Calculated properties

DFT-HSE06 run on wurtzite AlN, tantalum replacing aluminum, charge +1, spin 1/2, about Cs symmetry, nucleus: Al with 4 N at 1.87 to 1.89 Å, 3.22 Å from the atom with the most spin, mean of 2 alike finished: aluminum-27 nuclear quadrupole coupling eQV_zz/h = -3.00 MHz, asymmetry parameter η = 0.83, N↑ − N↓ in the atom's Voronoi cell = 0.008 electrons, s-projected spin magnetization within the atom's PAW sphere = 0.001 electrons, p-orbital spin population in the atom's PAW sphere = 0.002 electrons, d-orbital spin population in the atom's PAW sphere = 0.001 electrons
binary-encounter-Bethe (BEB) theory on G0W0 levels//ωB97X-D3(BJ) run on gaseous AlF2(NH2), name: amidodifluoroaluminium (remark: not checked against measurements) finished: incident electron energy at maximum ionization cross section = 94 eV
HISS run on α-quartz SiO2 (P3_221), arsenic–carbon complex (As_Si–C_O), net spin moment: 2 μB for charge +3, 1 μB for charge +2, metastable defect configuration for charge +2 (remark: it has rearranged away from the named sites; one charge is never the lowest (negative U); the same atoms are lower as another defect; the spin is unsure; the pair isn't bound at some charges; an unsure charge correction) finished: offset ΔQ of the potential energy curve minima for charge states +3 and +2 = 4.15 amu^½ Å, maximum atomic displacement between charge states +3 and +2 = 0.41 Å
r2SCAN with HSE06 band edges run on ordered Ga0.875Al0.125As (F-43m), interstitial lithium, ordered alloy, elemental reference states for all atomic chemical potentials (remark: a lower state may be missing; not checked against measurements) finished: defect formation energy at mid-gap = -0.42 eV, q minimizing the formation energy E_f(q) at EF = Eg/2 above the VBM = 1 e
HSE06 on r2SCAN geometries run on amorphous Ga2O3, Ga atom (bonded to 4 O; 3.12 Å from the defect) at interstitial H (charge -1; as a hydroxyl; nearest metals Ga at 2.5 Å, Ga at 2.6 Å, Ga at 3.1 Å, Ga at 3.1 Å and Ga at 3.2 Å) (remark: such values missed their lab check; a learned potential made the glass; metals trap two of the electrons; includes a lasting rearrangement of the glass) finished: C_Q(⁷¹Ga) = -20.7 MHz
r2SCAN on HSE06 geometries run on ordered Hf0.5Zr0.5O2 (Pc), cobalt replacing hafnium, polar orthorhombic phase, Hf and Zr in alternate (001) planes, charge -3, spin 1, about C1 symmetry, nucleus: Co with 3 O at 2.02 to 2.09 Å, part of the defect and with the most spin (remark: not checked against measurements) finished: e²Qq/h (⁵⁹Co) = 46.7 MHz
DD-RSH-CAM run on cubic Sc2O3 (Ia-3), interstitial palladium (remark: a lower state may be missing; less sure for a partly filled d or f shell; the host's gap may be too wide; this method missed its lab check) finished: trap level Et − Ev (1+/2+) = 3.11 eV, trap depth Ec − Et (1+/2+) = 4.17 eV, trap level Et − Ev (0/1+) = 4.02 eV, trap depth Ec − Et (0/1+) = 3.26 eV
dielectric-dependent r2SCAN hybrid on r2SCAN geometries run on ZnSe (F-43m), Fe on Zn's site at the Se core of the 30° Shockley partial, dislocation with b = 1/6⟨112⟩ and u = ⟨110⟩ on the (111) slip plane, lowest-energy core found, one defect per 16.0 Å of dislocation (remark: the same calculation in r2SCAN missed its lab check in Si) finished: binding energy to the dislocation in charge state 0 (positive = attractive) = 0.16 eV